DFT results

Crystal; Case; Method; Remark; Result
splitting of Ir(CH2CHCH2)3* into Ir(CH2CHCH2)2* and CH2CHCH2* on the (211) face of iridium with preadsorbed oxygen at 7.7 × 10¹⁴ cm⁻²; slab cell with a surface area of 1.82 nm²; optB88-vdW//rev-vdW-DF2; the same calculation in rev-vdW-DF2 missed its lab check on clean surfaces' barriers; "activation barrier from the adsorbed reactant 1.06 eV; energy of the transition state relative to the gas-phase reactant -1.32 eV"
adsorbate-free In0.5Ga0.5As(110); "etch step *AsH + HCl(g) → Cl (on 1 In) + *AsH-H (HCl splitting its H-Cl bond; once the site has reacted with 1 HCl), A_cell = 1.46 nm²"; transition-state theory on rev-vdW-DF2//r²SCAN+rVV10; "not checked against measurements; a barrierless path may exist; the alloy is an ordered stand-in"; "log10 of the rate of crossing the barrier in s⁻¹ (from the gas at 1 Torr, per free site, 250 °C) 2.0; log10 of the rate of crossing the barrier in s⁻¹ (from the gas at 1 Torr, per free site, 600 °C) 2.4; log10 of the rate constant of crossing the barrier in s⁻¹ (from the adsorbed state, 25 °C) -0.1; log10 of the rate constant of crossing the barrier in s⁻¹ (from the adsorbed state, 250 °C) 5.6; log10 of the rate constant of crossing the barrier in s⁻¹ (from the adsorbed state, 600 °C) 8.7"
InAlP2 (P-4m2) with S on 6.25% of the P sites (1.4×10²¹ cm⁻³); ordered alloy, periodic array of neutral dopants, at the undoped r2SCAN lattice, no spin-orbit coupling; TASK on r²SCAN geometries; not checked against measurements; "shift of the valence band edge on doping (aligned at the host's cores) -0.114 eV; spectral weight kept by the valence band edge 94 %; share of the valence band edge on S 1.8 %; shift of the conduction band edge on doping (aligned at the host's cores) -0.107 eV; spectral weight kept by the conduction band edge 91 %; share of the conduction band edge on S 4.5 %"
SiH2I2(ads) → SiH2I(ads) + I(ads) on WSi2(112) (tetragonal, Si termination, Br precoverage 6.4 nm⁻²); slab cell with a surface area of 1.24 nm²; harmonic transition-state theory on RPBE//rev-vdW-DF2; "the surface itself rearranges; the layer has a lower arrangement that the search missed; the layer rearranges into a higher form than its reference, and a lower one may exist; the reactant is unbound in this method, so this means little"; "log10 of the forward rate constant in s⁻¹ (200 °C) -18.9; log10 of the forward rate constant in s⁻¹ (300 °C) -13.5; log10 of the forward rate constant in s⁻¹ (400 °C) -9.7"
a-SiO2 with 4.1 F atoms/nm²; etch step (*O)3SiF + HF(g) → (*O)2SiF2 + *OH (HF breaking the Si-O back bond), central Si with r(Si–F) = 1.56 Å and r(Si–O) = 1.61, 1.62, 1.64 Å before reaction, scissile bond 1.64 Å, A_cell = 1.45 nm²; RPBE//r²SCAN+rVV10; "r2SCAN+rVV10 missed its lab check on barriers; one patch of a glass that a learned potential made; one site of one small amorphous model; the surface is metastable, as it has a lower form"; "activation barrier (from the adsorbed state) 1.21 eV; transition-state energy (relative to the separated reactants) 1.25 eV; reverse barrier 2.48 eV; overall barrier (largest rise from any state to a later one) 1.25 eV"
reactant complex (RC) for the abstraction IrCl3(g) + SiCl3(g) → IrCl2(g) + SiCl4(g); quartet PES; ωB97X-D3(BJ); -; "Ir-Cl distance (bond that the reaction breaks) 2.22 Å; Ir-Cl Mayer bond order (bond that the reaction breaks) 1.05; Si-Cl distance (bond that the reaction forms) 3.30 Å; Si-Cl Mayer bond order (bond that the reaction forms) 0.10"
monoclinic ZrO2, space group P21/c, with Zn on 6.25% and W on 6.25% of cation sites; stress-free, Zr28Zn2W2O64 SQS supercell, one configuration; r²SCAN; not checked against measurements; mean optical permittivity 4.96
adsorbate-free β-Ga2O3(010); "surface O atom (bonded to 2 Ga, and to Mo of the adsorbate; 0.2 Å above the adsorbate-free surface's top heavy atom) beside reacted MoO2Cl2 (split into ClMoO2 (on Ga and O) and Cl (on Ga)), coverage = 0.73/nm2"; r²SCAN on r²SCAN+rVV10 geometries; "the surface is metastable, as it has a lower form; other products may be lower"; "Bader charge of O (ground state) -1.22 e; Bader charge of O (with the core hole, counting its charge) -0.77 e"